Calculated properties

Crystal	Symmetry	Method	DOS at EF [per eV per atom]
Ag₄AlY₅	P4/mmm	DFT-r2SCAN	0.54